Simulation summary

PBEsol predicts that a lutetium-for-scandium substitution in tetragonal Sc2MnPd9 (space group P4/mmm) (1-in-4 replacement) has a substitution energy of 0.0 eV.
HSE06 gives a lutetium-for-calcium substitution (12-fold site) in trigonal Ca3Au2Zn2Sb4 (space group P-3m1) (1-in-9 replacement) (remark: doubtful: it includes the strain energy of another functional's geometry) a substitution energy of 1.1 eV.
N12 gives an indium-for-cadmium substitution (site 4 of 7) in triclinic Cd7S6Se (space group P1) (1-in-14 replacement) a substitution energy of 0.9 eV.
MACE-MPA-0 (machine-learned potential) gives a manganese-for-tin substitution in chalcopyrite zinc tin arsenide (1-in-10 replacement) a substitution energy of 0.9 eV.
r2SCAN predicts that Cd substituting for Sn (site 5 of 5) in Zr4NbNi5Sn5 (space group R3m) (1 in 15) has a substitution energy of 1.5 eV.
r2SCAN predicts that a tantalum-for-hafnium substitution in tetragonal HfZr4N4 (space group I4/m) (1-in-4 replacement) has a substitution energy of 0.8 eV.
r2SCAN predicts that P substituting for C (next to 6 Ti) in ZrTi3C2 (space group P-3m1) (1 in 12) has a substitution energy of -0.1 eV.
PET-MAD-S 1.6 (machine-learned potential) gives a tungsten-for-hafnium substitution in tetragonal MgHfZrZn (space group P4mm) (1-in-8 replacement) a substitution energy of 1.2 eV.
r2SCAN predicts that an iodine-for-selenium substitution (next to 6 Ge) in monoclinic Sn2Ge5Se2Te5 (space group Cm) (1-in-6 replacement) has a substitution energy of 0.9 eV.
r2SCAN predicts that a gold-for-copper substitution in hexagonal YCu2Zn3 (space group P6/mmm) (1-in-12 replacement) has a substitution energy of -0.5 eV.
TM predicts that a tin-for-gallium substitution in tetragonal LaRu2Ga2B (space group P4/mmm) (1-in-8 replacement) (remark: doubtful: it includes the strain energy of another functional's geometry) has a substitution energy of 0.3 eV.
vdW-DF-C09 gives S substituting for P in BaPdP (space group P213) (1 in 16) (remark: doubtful: it includes the strain energy of another functional's geometry) a substitution energy of -1.0 eV.
PET-MAD-S 1.6 (machine-learned potential) predicts that a tin-for-antimony substitution in tetragonal YGa2Sb (space group P4/mmm) (1-in-8 replacement) has a substitution energy of 0.1 eV.
TM gives Co substituting for Ti in TiGaF6 (space group R-3) (1 in 4) (remark: doubtful: it includes the strain energy of another functional's geometry) a substitution energy of 3.7 eV.
r²SCAN+rVV10 gives a nickel-for-molybdenum substitution in orthorhombic MoP2 (molybdenum diphosphide) (space group Cmc2_1) (1-in-12 replacement) a substitution energy of 2.2 eV.
r²SCAN+rVV10+SOC gives a chlorine-for-tellurium substitution in monoclinic Sn2SSe2Te (space group C2/m) (1-in-4 replacement) (remark: doubtful: it includes the strain energy of another functional's geometry) a substitution energy of -1.3 eV.
PBEsol gives a lanthanum-for-barium substitution (12-fold site) in tI32-BaGe3 (1-in-8 replacement) a substitution energy of -0.5 eV.
r2SCAN gives Pt substituting for Ag in Ag3NO3Se (space group R3c) (1 in 12) a substitution energy of 1.5 eV.
PET-OMAD-S (machine-learned potential) gives a gold-for-antimony substitution (next to 6 Se) in rhombohedral Sb2Se2Te (space group R3m) (1-in-14 replacement) (remark: doubtful: it includes the strain energy of another functional's geometry) a substitution energy of 0.9 eV.
N12 predicts that an indium-for-aluminum substitution in tetragonal NaMg2AlS4 (space group I-42m) (1-in-8 replacement) (remark: doubtful: it includes the strain energy of another functional's geometry) has a substitution energy of 1.4 eV.
optPBE-vdW predicts that Sn substituting for Sb in BiSbTe (space group Pnma) (1 in 8) has a substitution energy of 0.3 eV.
PBEsol gives a bromine-for-selenium substitution in tetragonal CsCo2Se2 (space group I4/mmm) (1-in-10 replacement) a substitution energy of 0.9 eV.
PBEsol gives an aluminum-for-indium substitution in tetragonal TiAuIn2 (space group P4/mmm) (1-in-16 replacement) a substitution energy of -0.4 eV.
mBEEF predicts that a lead-for-silicon substitution in orthorhombic RuPdGeSi (space group Pmn2_1) (1-in-8 replacement) (remark: doubtful: it includes the strain energy of another functional's geometry) has a substitution energy of 2.2 eV.
MACE-MPA-0 (machine-learned potential) gives a vanadium-for-gallium substitution in zinc-blende gallium(III) arsenide (space group F-43m) (1-in-16 replacement) a substitution energy of 1.4 eV.
SevenNet-0 (machine-learned potential) predicts that a platinum-for-copper substitution (next to 7 Cu, 2 Ni and 3 Zn) in triclinic NiCu7Zn4 (space group P-1) (1-in-14 replacement) has a substitution energy of -0.6 eV.
r²SCAN+SOC predicts that a germanium-for-gallium substitution in hexagonal Ti4GaC2S (space group P-6m2) (1-in-4 replacement) has a substitution energy of -0.3 eV.
PET-OMat-S (machine-learned potential) gives Pb substituting for Li (site 1 of 2) in Li2ZnSnSe4 (space group Pc) (1 in 8) a substitution energy of 2.0 eV.
PBEsol gives an arsenic-for-sulfur substitution (site 2 of 5) in monoclinic ordered PbS0.625Se0.375 (space group Pm) (1-in-10 replacement) (remark: doubtful) a substitution energy of 1.6 eV.
HSE06 predicts that Cr substituting for Mn in TiVWMn (space group F-43m) (1 in 8) (remark: doubtful: it includes the strain energy of another functional's geometry) has a substitution energy of -0.4 eV.
N12 gives a silver-for-gold substitution in tetragonal NiAu2 (space group I4/mmm) (1-in-18 replacement) (remark: doubtful: it includes the strain energy of another functional's geometry) a substitution energy of 0.1 eV.
PBEsol predicts that a tungsten-for-molybdenum substitution in tetragonal TaVMoRu (space group P4mm) (1-in-8 replacement) has a substitution energy of 0.2 eV.